DFT results

Na3ErCl6 in P21/c, (010) surface, 7.3 Å film by PBEsol → specific surface energy 0.23 J/m2